Simulation summary

wurtzite AlN (space group P63mc), Hf on Al's site next to interstitial H, in its lowest form at each charge by HSE06 (remark: the pair may not be bound; not checked against measurements) → lowest principal elastic dipole moment at charge +2 and E_F = E_v (positive sign: defect expands the lattice) 8.4 eV, middle principal elastic dipole moment at charge +2, Fermi level at VBM (sign convention: positive expands the crystal) 9.1 eV, highest principal component of the elastic dipole tensor, P_max (charge state +2, Fermi level at the valence band maximum, positive for expansion of the host) 21.1 eV
*SiH3CH3 decomposition to *CH3 + *SiH3 over the Si-terminated (10-12) facet of NbSi2 already covered by 16.9 Nb adatoms per nm², slab cell with a surface area of 1.53 nm² by rev-vdW-DF2 (remark: this method missed its lab check on clean surfaces' barriers; the surface itself rearranges; the layer rearranges into a lower form than its reference; an adsorbed state may be short-lived; the layer is metastable; only an estimate, as no saddle converged) → transition-state energy relative to the separately adsorbed products 0.87 eV